{"formula": "ZnAuSc", "sg": "Cmcm", "xc": "r2SCAN", "modulus of rigidity [GPa]": 42, "Young's modulus [GPa]": 111}
{"formula": "InAu₂LaSi", "sg": "I4mm", "xc": "r2SCAN", "modulus of rigidity [GPa]": 32.9}